| Crystal | Space group | System | Theory | Remark | Result |
|---|---|---|---|---|---|
| the reaction Ni(CO)4* → Ni(CO)3* + CO* on Ni-terminated δ-Ni2Si(100) (axes b < a < c) | - | - | rev-vdW-DF2 | this method missed its lab check; it probably has a faster way to split; no saddle, as the path falls straight to the products | activation energy along the proposed path, from the adsorbed reactant 0.08 eV; peak energy of the proposed reaction pathway with respect to the gaseous reactant -1.94 eV |
| single Ge impurity in organosilicate low-k glass (SiCOH) with one methyl group for each three Si | - | charge +2, mean over cells' lowest sites | r²SCAN | this method missed its lab check; the glass is a bond-switching model | nearest-neighbour distance from Ge 2.07 Å |
| amorphous Ga2O3 | - | Ga atom (bonded to 4 O; 3.07 Å from the defect) at an O vacancy (charge 0; the missing O was bonded to 3 Ga; nearest metals Ga at 1.7 Å, Ga at 1.7 Å, Ga at 2.1 Å, Ga at 3.1 Å and Ga at 3.2 Å) | r²SCAN | not checked against measurements; a learned potential made the glass; with the core hole its sign may differ | Ga 1s BE shift (initial state only) vs. mean Ga BE of the defect-free film -0.18 eV; initial-state Ga 1s core-level shift (CLS) from the same atom's binding energy in the pristine structure -0.04 eV |
| amorphous In-Ga-O with In:Ga = 2:1 | - | O atom (bonded to 4 In; 3.80 Å from the defect) at interstitial H (charge -1; as a hydroxyl; nearest metals Ga at 2.3 Å, In at 2.4 Å, In at 2.5 Å, In at 2.7 Å and In at 2.8 Å) | r²SCAN | not checked against measurements; a learned potential made the glass; it may ionize in a larger cell; metals trap two of the electrons, and in HSE06 such forms are almost never as stable as charge +1; without the cell's charged background, about 0.2 eV higher per unit of positive charge; with the core hole its sign may differ | O 1s BE shift (initial state only) vs. mean O BE of the defect-free film 0.27 eV; initial-state O 1s core-level shift (CLS) from the same atom's binding energy in the pristine structure 0.14 eV |
| SiH<sub>3</sub>N(CH<sub>3</sub>)<sub>2</sub>* dissociation to SiH<sub>2</sub>N(CH<sub>3</sub>)<sub>2</sub>* + H* on the Ru/Si termination of CsCl-type RuSi(110), Si-precovered at 14.4 nm⁻² | - | 0.97 nm² cell | harmonic transition-state theory on r2SCAN+rVV10//rev-vdW-DF2 | the same calculation in rev-vdW-DF2 missed its lab check on clean surfaces' barriers; the surface itself rearranges; may be too fast, as any rise to the separated fragments isn't counted | log10 of the forward rate constant in s⁻¹ at 200 °C 4.3; log10 of the forward rate constant in s⁻¹ at 300 °C 5.8; log10 of the forward rate constant in s⁻¹ at 400 °C 6.9; log10 of the reaction probability per gas-surface collision at 300 °C -5.9 |
| monoclinic HfO2 | P21/c | Ba on Hf's site next to interstitial H, charge 0, spin 1/2, about C1 symmetry, nucleus: Ba with 8 O at 2.39 to 3.22 Å and 1 H at 2.95 Å, part of the defect, 4.43 Å from the atom with the most spin | r2SCAN on HSE06 geometries | this charge is never the stable one; the isotropic part lacks core polarization | isotropic ¹³⁷Ba hyperfine coupling a 93.4 MHz; anisotropic ¹³⁷Ba hyperfine parameter b (A∥ = a + 2b) 29.4 MHz |
| BAs | #216 | under a constant hydrostatic pressure of 4 GPa, in tension along [111], other stresses relaxed, stress and strain counted from the hydrostatic state | RPBE | not checked against measurements | ideal tensile strength (first maximum of the true stress) 29.2 GPa; engineering tensile strain at peak stress 15 % |
| reaction H2* → 2 H* on Si-terminated TaSi2(10-12) precovered with 15.7 H per nm² | - | 1.53 nm² cell | rev-vdW-DF2 | this method missed its lab check on clean surfaces' barriers; the layer has a lower arrangement that the search missed; the surface itself rearranges; counts from the reactant's rearranged layer; the search may have missed a lower arrangement of the layer; DFT didn't follow the whole path | transition-state energy referenced to the vapor-phase reactant 0.96 eV |
| product complex of the gas-phase abstraction MoH2(EtCp)2 + OH → MoH(EtCp)2 + H2O | - | doublet | r2SCAN-D4//ωB97X-D3(BJ) | not checked against measurements | enthalpy minus the summed enthalpies of the isolated reactants, all at 298 K -226.1 kJ/mol |
| planar-constrained layered hexagonal phase of Al<sub>0.75</sub>Sc<sub>0.25</sub>N with 4.17% of the cations replaced by Ca and 4.17% of the anions by O | - | stress-free, one quasi-random Al34Sc12Ca2N46O2 cell | r2SCAN+rVV10 | - | mean q<sub>B</sub>(Al) 2.51 e; mean q<sub>B</sub>(Sc) 1.88 e; mean q<sub>B</sub>(Ca) 1.41 e; mean q<sub>B</sub>(N) -2.33 e; mean q<sub>B</sub>(O) -1.68 e |
| cubic Y<sub>2</sub>O<sub>3</sub> | - | Si incorporated on the Y sublattice, on the Y site with 6 O neighbours at a mean 2.28 Å, net spin 1 μB at charge +2 and 0 μB at charge +1 | HSE06 | the carrier changes its orbital on the way; the host also self-traps holes; from an extrapolated curve; such barriers missed their lab check, and real ones can be far lower | classical barrier for hole capture at charge state +1 (configuration-coordinate diagram) 0.05 eV |
| reaction 3 Al(CH3CH(CH2)CH3)3(g) + 2 Ni(PF3)4(g) → Ni2Al3(s) + 9/2 CH3CH(CH3)CH3(g) + 9/2 CH3C(CH2)CH3(g) + 8 PF3(g) | - | - | optB88-vdW//rev-vdW-DF2 | this method missed its lab check, putting depositions too far uphill | reaction energy (electronic) 1.08 eV; reaction free energy at 200 °C with each gas at 1 bar -8.49 eV; reaction free energy at 300 °C with each gas at 1 bar -10.32 eV; reaction free energy at 400 °C with each gas at 1 bar -12.12 eV |
| transfer of a N(CH<sub>3</sub>)<sub>2</sub> ligand from adsorbed Al(N(CH<sub>3</sub>)<sub>2</sub>)2(EtCp) to the Al/Ru-terminated RuAl(110) surface, leaving Al(N(CH<sub>3</sub>)<sub>2</sub>)(EtCp)* | - | - | harmonic transition-state theory on r2SCAN+rVV10//rev-vdW-DF2 | the same calculation in rev-vdW-DF2 missed its lab check on barriers; an adsorbate's ring lies on the surface, and has nearly left its metal; the slab's lower magnetic state isn't used | log10 of the forward rate constant in s⁻¹ at 200 °C -0.1; log10 of the forward rate constant in s⁻¹ at 300 °C 2.4; log10 of the forward rate constant in s⁻¹ at 400 °C 4.1; log10 of the reverse rate constant in s⁻¹ at 300 °C, per site at unit coverages 6.8 |
| Ge(111), with one H on each top Ge atom | - | etch step (*Ge)GeH2F + HF(g) + H2O(g) → *GeH + GeH2F2(g) + H2O(g) (HF breaking the last Ge-Ge back bond, with H2O as the proton's relay), 1.25 nm² cell | r2SCAN+rVV10 | not checked against measurements | E(slab with both reactants co-adsorbed) − E(slab) − ΣE(isolated molecules) -1.01 eV; reaction energy ΔE<sub>r</sub> (free reactants → free products) -0.04 eV; ΔE (separated reactants → adsorbed products) -0.54 eV; total desorption energy of the two gaseous products 0.50 eV |
| Zn-doped AlAs (F-43m, 6.25% of Al sites substituted, 1.4×10²¹ cm⁻³) | - | periodic array of neutral dopants, at the undoped r2SCAN lattice, no spin-orbit coupling | r²SCAN | not checked against measurements | hole–dopant scattering potential (rms matrix element × cell volume) for states 0.78 Å⁻¹ apart and 0.18 eV from the band edge 81 eV Å³ |
| Mo | #229 | periodically ordered alloy containing 1 Pd_Mo per 16 Mo lattice sites, neutral Mo15Pd cell of symmetry Pm-3m | PBEsol | - | mean a-axis lattice parameter in terms of the host cell 3.129 Å |